{"compound": "Cs2Rb2Cl3Br", "space_group": "Pmm2, no. 25", "system": "neutral native Rb interstitial, under +0.8% of biaxial strain in the (100) plane ({110} on the underlying tetragonal axes), 32-atom cell", "method": "HSE", "theoretical largest spacing between adjacent energy levels near the Fermi level [eV]": 5.203, "theoretical HOMO-LUMO gap [eV]": 0.000, "maximum local spin moment [μB]": 0.025}
{"compound": "IrCoCdSi", "space_group": "P4mm, no. 99", "method": "LDA", "formation energy from the elements [eV atom⁻¹]": -0.3}
{"compound": "rhombohedral antimony", "space_group": "R-3m, no. 166", "system": "Pb substitutional, under -1% of biaxial strain in the (0001) plane, 12.5% Pb", "method": "GGA-PBE", "near-Fermi-level density of states (DOS, window half-width ≈ 0.4 eV) [states/eV per atom]": 0.334}
{"compound": "Tl2BrCl", "space_group": "P4/mmm", "method": "GGA-PBEsol", "V/N [Å3/atom]": 33}
{"compound": "silica (SiO2)", "space_group": "Pna2_1, no. 33", "system": "(010)-oriented surface, 14.1 Å film", "method": "HSE06@PBE", "theoretical band gap [eV]": 5.7, "experimental value": "bulk SiO2 (α-quartz, P3121): band gap = 8.9 eV"}
{"compound": "Pb4HfZrTi2O12", "space_group": "I4mm, no. 107", "method": "r²SCAN", "theoretical band gap [eV]": 2.1}
{"compound": "HfThSi2O8", "space_group": "I-4m2, no. 119", "system": "(100)-oriented surface, 3.4 Å film", "method": "GGA-PBEsol", "CBM depth below vacuum [eV]": 3.3}
{"compound": "TiCo3Al2", "space_group": "Pmma, no. 51", "system": "neutral vacant Al site (site 1 of 2), 24-atom cell, from the pure elements", "method": "GGA-PBE", "energy of formation [eV]": 3.2}
{"compound": "ordered In0.5Al0.5N", "space_group": "P3m1, no. 156", "system": "(11-20)-oriented surface, 6.6 Å film", "method": "HSE06@PBE", "theoretical band gap [eV]": 2.2, "experimental value": "In0.5Al0.5N (alloy, wurtzite, P63mc): optical gap = 2.56 eV (film, sputtered on sapphire, degenerate n-type 10^20-10^21 cm-3, Burstein-Moss shifted)"}
{"compound": "AlIn3NSb3", "space_group": "R3m", "system": "C substituting for N, under +1.2% of biaxial strain in the (0001) plane (on the ordered crystal's own axes), 1 in 4", "method": "r2SCAN+SOC", "remark": "doubtful: it includes the strain energy of another functional's geometry", "substitutional energy [eV]": 1.5}
{"compound": "ordered Mg0.5Zn0.5O", "space_group": "P-4m2, no. 115", "system": "Cu-for-Mg substitution, under +2% of biaxial strain in the (001) plane, 1 in 8", "method": "SevenNet-0+D3(BJ) (machine-learned potential)", "substitutional energy [eV]": 5.0}
{"compound": "Ti3SnO8", "space_group": "C222", "method": "MACE-MPA-0 (machine-learned potential)", "θD^el [K]": 499.5}